transition-state theory on RPBE with r²SCAN+rVV10's prefactor predicts that a single Al adatom at a close-packed step of Cu(100) (remark: the same calculation in r2SCAN+rVV10 missed its lab check on barriers) has a per-path rate constant for hopping along the foot of the step at 25 °C of 2.7e+07 s⁻¹, a per-path rate constant for hopping along the foot of the step at 100 °C of 3.1e+08 s⁻¹, a per-path rate constant for hopping along the foot of the step at 250 °C of 5.1e+09 s⁻¹ and a per-path rate constant for hopping along the foot of the step at 400 °C of 2.4e+10 s⁻¹.

transition-state theory on RPBE with r²SCAN+rVV10's prefactor predicts that a single Ir adatom at a B step (with a triangular microfacet) of Ir(111) (remark: the same calculation in r2SCAN+rVV10 missed its lab check on barriers) has a per-path rate constant for hopping along the foot of the step at 25 °C of 0.0016 s⁻¹, a per-path rate constant for hopping along the foot of the step at 100 °C of 1.6 s⁻¹, a per-path rate constant for hopping along the foot of the step at 250 °C of 4000 s⁻¹ and a per-path rate constant for hopping along the foot of the step at 400 °C of 310000 s⁻¹.

transition-state theory on RPBE with PBEsol's prefactor predicts that a single Rh adatom at an Al-substituted B-type step of Rh(111), with every second edge atom replaced by Al (remark: the same calculation in r2SCAN+rVV10 missed its lab check on barriers; the adatom is metastable, as it's lower once it enters or rearranges the surface; the added element's arrangement is assumed) has a per-path rate constant for hopping along the foot of the step at 25 °C of 68 s⁻¹, a per-path rate constant for hopping along the foot of the step at 100 °C of 8100 s⁻¹, a per-path rate constant for hopping along the foot of the step at 250 °C of 1.9e+06 s⁻¹ and a per-path rate constant for hopping along the foot of the step at 400 °C of 3.9e+07 s⁻¹.